* RuCl2(CO) adsorbed on Al-terminated RuAl(100): optB88-vdW//rev-vdW-DF2 (remark: the same calculation in rev-vdW-DF2 missed its lab check) reaction energy of formation from solid ruthenium and the gases CH<sub>4</sub>, H<sub>2</sub>O, HCl and H<sub>2</sub> -1.94 eV
* polar orthorhombic (Pca21) ZrO2 with In on 6.25% of the cation sites and compensating vacancies on 1.56% of the O sites, (111) film at 0% biaxial strain, one quasi-random Zr30In2O63 cell, single domain, axis 1 the long one and 3 along the polarization as counted from fluorite: r2SCAN (remark: not checked against measurements) piezoelectric strain coefficient d<sub>33</sub>,f of a clamped thin film, normal to the film plane -2.22 pm/V